Calculated properties

compound & space group & system & experimental value & theory & remark & energy of formation [eV/atom] \\
\hline
Sn2SeTe & Pmc21 & - & - & r2SCAN meta-GGA & - & -0.34 \\
Cr$_{2}$Co$_{2}$Ni$_{3}$Pt & #69 & - & - & r2SCAN meta-GGA & doubtful & 0.05 \\
As4Te3S3 & Cm & - & - & rev-vdW-DF2 & - & -0.10 \\
ordered CoSi$_{1.5}$Ge$_{0.5}$ & #224 & - & - & DFT (PBEsol) & - & -0.46 \\
AgCu$_{3}$ & #74 & - & - & HSE06 hybrid DFT & doubtful: it includes the strain energy of another functional's geometry & 0.07 \\
ZrTi$_{3}$Ni$_{4}$In$_{2}$Sb$_{2}$ & #5 & - & - & r2SCAN meta-GGA & - & -0.58 \\
PdPt$_{5}$B$_{4}$ & #5 & - & - & PET-OMAD-S (machine-learned potential) & - & -0.23 \\
AlYO$_{3}$ & #12 & - & AlYO3 (perovskite, Pnma): formation enthalpy -1813.4 kJ/mol (298 K) & MS1 & doubtful: it includes the strain energy of another functional's geometry & -3.38 \\
MgSc2SnSi & Pmc21 & - & - & DFT (PBEsol) & - & -0.61 \\
rock-salt InAs & #225 & - & InAs (F-43m): formation enthalpy -58.6 kJ/mol (298 K) & PBEsol+D3(BJ) & doubtful: it includes the strain energy of another functional's geometry & -0.06 \\
V$_{8}$Sn & #139 & - & - & PET-OMat-S (machine-learned potential) & - & -0.02 \\
AuAlTe$_{2}$ & #122 & - & - & HSE06 hybrid DFT & - & -0.41 \\
SnZnSe$_{2}$ & #186 & ultrathin sheet, 1 monolayer & - & r2SCAN-L & doubtful: it includes the strain energy of another functional's geometry & -0.47 \\
Ge$_{5}$S$_{6}$ & #12 & - & - & mBEEF & doubtful: it includes the strain energy of another functional's geometry & -0.11 \\
Ca4Ag2BiSbS8 & C2/m & - & - & TM & doubtful: it includes the strain energy of another functional's geometry & -1.19 \\
MgTl$_{2}$SiTe$_{4}$ & #121 & - & - & WC & doubtful: it includes the strain energy of another functional's geometry & -0.34 \\